Within rVV10, AuH4WNS4 (I-4) is found to have a volume of 17 Å³/atom.
HfZrMn4 (F-43m) (+0.5% uniaxial strain along [110]) was studied in DFT (PBEsol), where its volume equals 14 Å³/atom.
NiAs-type SnCu ([0001]–[11-20] shear strain: +4.5%) was studied in rMS-RPBEl, where its density of states within about 0.2 eV of the Fermi level equals 0.331 states/eV per atom, its mean Fermi velocity equals 11.46 10⁵ m/s, its energy relative to the unstrained cell equals 6.131 meV/atom and its shear stress equals 2.394 GPa.
Within PET-MAD-S 1.6 (machine-learned potential), cubic titanium trialuminide (biaxially strained by -0.5% in the (001) plane) (remark: without LO-TO splitting) is found to have a top optical phonon of 369 cm-1.